Computed values

Electron carriers in β-boric oxide (Cmc2$_1$, #36) was studied in HSE06 with spin–orbit coupling, where its 600 K Seebeck coefficient when doped to 1e+18 carriers per cubic centimeter equals -566 μV/K, its 600 K Seebeck coefficient when doped to 1e+19 carriers per cubic centimeter equals -371 μV/K, its 600 K Seebeck coefficient when doped to 1e+20 carriers per cubic centimeter equals -207 μV/K and its 600 K Seebeck coefficient when doped to 1e+21 carriers per cubic centimeter equals -132 μV/K. Holes in CuN3 (I41/amd) was studied in HSE06 with spin–orbit coupling, where its 600 K Seebeck coefficient when doped to 1e+18 carriers per cubic centimeter equals 624 μV/K, its 600 K Seebeck coefficient when doped to 1e+19 carriers per cubic centimeter equals 426 μV/K, its 600 K Seebeck coefficient when doped to 1e+20 carriers per cubic centimeter equals 236 μV/K and its 600 K Seebeck coefficient when doped to 1e+21 carriers per cubic centimeter equals 96 μV/K. Within r2SCAN with spin–orbit coupling, electrons in Ba3Rh(CN)3 (P63/m) (remark: The undoped crystal's own electrons and holes change the coefficient by 10 μV/K or more up to 10¹⁸ per cm³ at 600 K and up to 10¹⁹ at 900 K, and the second set's often at heavier doping and lower temperature too. Those values hang on the gap, and on giving electrons and holes the same relaxation time. r2SCAN usually makes a gap too narrow. HSE06 gives these bands a gap of 0.97 eV) is found to have a 600 K Seebeck coefficient when doped to 1e+18 carriers per cubic centimeter of -363 μV/K, a 600 K Seebeck coefficient when doped to 1e+19 carriers per cubic centimeter of -353 μV/K, a 600 K Seebeck coefficient when doped to 1e+20 carriers per cubic centimeter of -172 μV/K and a 600 K Seebeck coefficient when doped to 1e+21 carriers per cubic centimeter of -40 μV/K. Within HSE06 with spin–orbit coupling, electron carriers in Ag$_2$SnTe$_2$S (Cmc2$_1$, #36) is found to have a 600 K Seebeck coefficient when doped to 1e+18 carriers per cubic centimeter of -306 μV/K, a 600 K Seebeck coefficient when doped to 1e+19 carriers per cubic centimeter of -142 μV/K and a 600 K Seebeck coefficient when doped to 1e+20 carriers per cubic centimeter of -83 μV/K. Electron carriers in rhombohedral C3S was studied in r2SCAN with spin–orbit coupling, where its 600 K Seebeck coefficient when doped to 1e+18 carriers per cubic centimeter equals -492 μV/K, its 600 K Seebeck coefficient when doped to 1e+19 carriers per cubic centimeter equals -296 μV/K and its 600 K Seebeck coefficient when doped to 1e+20 carriers per cubic centimeter equals -123 μV/K. Electron carriers in Y$_3$O$_3$S (R$\bar{3}$, #148) was studied in r2SCAN with spin–orbit coupling (remark: The undoped crystal's own electrons and holes change the coefficient by 10 μV/K or more up to 10¹⁸ per cm³ at 900 K, and the second set's often at heavier doping and lower temperature too. Those values hang on the gap, and on giving electrons and holes the same relaxation time. r2SCAN usually makes a gap too narrow. HSE06 gives these bands a gap of 1.39 eV), where its 600 K Seebeck coefficient when doped to 1e+18 carriers per cubic centimeter equals -579 μV/K, its 600 K Seebeck coefficient when doped to 1e+19 carriers per cubic centimeter equals -384 μV/K, its 600 K Seebeck coefficient when doped to 1e+20 carriers per cubic centimeter equals -204 μV/K and its 600 K Seebeck coefficient when doped to 1e+21 carriers per cubic centimeter equals -67 μV/K. Electrons in farringtonite Mg3(PO4)2 (P21/c) was studied in HSE06 with spin–orbit coupling, where its 600 K Seebeck coefficient when doped to 1e+18 carriers per cubic centimeter equals -495 μV/K, its 600 K Seebeck coefficient when doped to 1e+19 carriers per cubic centimeter equals -299 μV/K and its 600 K Seebeck coefficient when doped to 1e+20 carriers per cubic centimeter equals -125 μV/K. Within r2SCAN with spin–orbit coupling, free holes in Mg$_2$Rh$_5$GeB$_2$ (P4/mbm, #127) (remark: The undoped crystal's own electrons and holes change the coefficient by 10 μV/K or more up to 10²⁰ per cm³ at 300 K, up to 10²⁰ at 600 K and up to 10²¹ at 900 K, and the second set's often at heavier doping and lower temperature too. Those values hang on the overlap, and on giving electrons and holes the same relaxation time. r2SCAN can close a real gap) is found to have a 600 K Seebeck coefficient when doped to 1e+18 carriers per cubic centimeter of 26 μV/K, a 600 K Seebeck coefficient when doped to 1e+19 carriers per cubic centimeter of 26 μV/K, a 600 K Seebeck coefficient when doped to 1e+20 carriers per cubic centimeter of 27 μV/K and a 600 K Seebeck coefficient when doped to 1e+21 carriers per cubic centimeter of 27 μV/K. Free holes in magnesium indate (P4$_1$22, #91) was studied in r2SCAN with spin–orbit coupling, where its 600 K Seebeck coefficient when doped to 1e+18 carriers per cubic centimeter equals 831 μV/K, its 600 K Seebeck coefficient when doped to 1e+19 carriers per cubic centimeter equals 632 μV/K, its 600 K Seebeck coefficient when doped to 1e+20 carriers per cubic centimeter equals 434 μV/K and its 600 K Seebeck coefficient when doped to 1e+21 carriers per cubic centimeter equals 238 μV/K. Within r2SCAN with spin–orbit coupling, electron carriers in aluminum trifluoride (Im$\bar{3}$, #204) is found to have a 600 K Seebeck coefficient when doped to 1e+18 carriers per cubic centimeter of -508 μV/K, a 600 K Seebeck coefficient when doped to 1e+19 carriers per cubic centimeter of -312 μV/K and a 600 K Seebeck coefficient when doped to 1e+20 carriers per cubic centimeter of -134 μV/K. Within r2SCAN with spin–orbit coupling, free holes in dizinc titanate (Imma, #74) is found to have a 600 K Seebeck coefficient when doped to 1e+18 carriers per cubic centimeter of 673 μV/K, a 600 K Seebeck coefficient when doped to 1e+19 carriers per cubic centimeter of 476 μV/K, a 600 K Seebeck coefficient when doped to 1e+20 carriers per cubic centimeter of 284 μV/K and a 600 K Seebeck coefficient when doped to 1e+21 carriers per cubic centimeter of 135 μV/K. Electron carriers in Cu$_2$ZnSnTe$_2$Se$_2$ (Fmm2, #42) was studied in HSE06 with spin–orbit coupling, where its 600 K Seebeck coefficient when doped to 1e+18 carriers per cubic centimeter equals -128 μV/K, its 600 K Seebeck coefficient when doped to 1e+19 carriers per cubic centimeter equals -206 μV/K and its 600 K Seebeck coefficient when doped to 1e+20 carriers per cubic centimeter equals -84 μV/K.